Calculated properties

Formula & System & Functional & Result \\
\hline
ligand-exchange intermediate for Co(CH$_2$CHCH$_2$)(CO)$_3$(g) + SiCl$_4$(g) → CoCl(CO)$_3$(g) + SiCl$_3$CH$_2$CHCH$_2$(g) & singlet, whose only reacting bonds are the old Co-C and the new Co-Cl & ωB97X-D3(BJ) & Co–C separation for the bond that undergoes scission in the reaction 2.06 angstrom; Co-C Mayer bond order (bond broken by the reaction) 0.97; Si–Cl separation for the bond that undergoes scission in the reaction 2.77 angstrom; Si-Cl Mayer bond order (bond broken by the reaction) 0.19; Co–Cl separation for the bond created by the reaction 2.24 angstrom; cobalt-chlorine bond order from Mayer analysis for the bond that the reaction forms 0.90 \\
the transition state of the gas-phase protolysis Co(CH2CHCH2)(CO)3 + H2O2 → Co(OOH)(CO)3 + CH3CHCH2 & singlet path & ωB97X-D3(BJ) & breaking Co–C bond length 2.15 angstrom; Mayer bond order for the Co-C bond being cleaved 0.83; breaking H–O bond length 1.18 angstrom; Mayer bond order for the H-O bond being cleaved 0.47; r(Co–O) for the bond being formed 1.95 angstrom; Mayer bond order (MBO) of the Co–O bond being formed 0.53 \\